Crystal & System & Method & Remark & Shortest bond from adsorbate O to surface Zr [Å] & Shortest H-bond donated by the adsorbate (O–H···O, H···acceptor distance) [Å] & Maximum adsorption-induced O–H bond length change [Å] \\
\hline
adsorption structure of H$_{2}$O on bare, non-hydroxylated m-ZrO$_{2}$($\bar{1}$11) & molecular adsorption, coverage 0.75 nm⁻² & r²SCAN+rVV10 & at best metastable, as a reacted form is lower in r2SCAN+rVV10 & 2.26 & 1.51 & 0.079 \\